Calculated properties

We ran r2SCAN+SOC on a neutral Mg monovacancy (site 1 of 2) in Hf1 Mg2 Rh4 Zr1 in #123 (32-atom host supercell, chemical potentials taken from the elemental phases) (remark: doubtful: it includes the strain energy of another functional's geometry) and found that its defect formation energy is 2.6 eV.
When a neutral Sb antisite on the Ga site (site 6 of 7) in As2 Ga7 Sb5 in #8 (42-atom host supercell, chemical potentials taken from the elemental phases) is calculated with PBEsol, the defect formation energy is 1.4 eV.